Simulation summary

PBEsol run on marcasite-type ruthenium diarsenide, at 16 GPa finished: d_max from Ru to its first coordination shell = 2.416 Å, relative volume variation = -7.614 %